Hf₃Ge₂ (No. 127), substitutional Ru on the Ge site (Ru_Ge), 1/12 substitution; HSE06; DOS near EF (about ±0.4 eV) 0.503 states/eV per atom
CuPt₃Mn (No. 63); r2SCAN (remark: not the ground state); volume per atom 14.3 Å³ per atom
GeSc₂Te₄ (No. 119), (100) face, 5.9 Å thick film; PBEsol; surface energy γ 0.27 J m⁻²
CsCl-type ruthenium monosilicide, substitutional Sb on the Ru site (Sb_Ru), 1/16 substitution; MACE-MPA-0 (machine-learned potential); ΔE_sub 5.68 eV
SnPbMgSe₃ (No. 156), (112̄0) face, 8.3 Å thick film; r2SCAN; surface energy γ 0.24 J m⁻²
Cu3Au-type Cu₃Pt, (311) face, 4.4 Å thick film; PET-MAD-S 1.6 (machine-learned potential); surface energy γ 1.99 J m⁻²
YNa₂KCl₆ (No. 146), substitutional O on the Cl site (O_Cl) (site 1 of 2), 1/18 substitution; r2SCAN; ΔE_sub 2.27 eV
Ba2La4As3N2 (I4/mmm), (101) surface, 14.3 Å film; r2SCAN+SOC; work function Φ 1.65 eV
SnGeSe2, neutral Sn vacancy (site 2 of 2) in a sheet, 32-atom cell, from the pure elements; vdW-DF-cx (remark: doubtful: it includes the strain energy of another functional's geometry); formation energy E_f 1.59 eV
Ru2Rh3Pt4 (C2/m), (100) surface, 10.9 Å film; mBEEF; DOS near EF (about ±0.2 eV) 1.380 states/eV per atom
B2 ruthenium aluminide (No. 221), substitutional In on the Ru site (In_Ru), 1/16 substitution; optB88-vdW; DOS near EF (about ±0.4 eV) 0.650 states/eV per atom
TiNbWAl9 (Cm), neutral Al vacancy (next to 8 Al, 3 Ti and 1 W), 36-atom cell; r2SCAN; DOS near EF (about ±0.4 eV) 0.291 states/eV per atom